{"compound": "reaction Ru(C2H5)Cp(CO)2* → RuCp(CO)2* + C2H5* on Ru(0001) precovered with 7.5 H per nm²", "system": "1.59 nm² cell", "method": "harmonic transition-state theory on rev-vdW-DF2", "remark": "this method missed its lab check on clean surfaces' barriers; may be too fast, as any rise to the separated fragments isn't counted", "log10 k_fwd (s⁻¹) at 200 °C": 7.6, "log10 k_fwd (s⁻¹) at 300 °C": 8.5, "log10 k_fwd (s⁻¹) at 400 °C": 9.2, "common logarithm of the reaction probability per surface collision from the gas phase at 300 °C, layer blocking not included": 0.0}